DFT results

## orthorhombic Au<sub>4</sub>KSn<sub>6</sub> in Fddd
r2SCAN meta-GGA results
resistivity times mean free path along worst axis: 58.6 ×10⁻¹⁶ Ω m²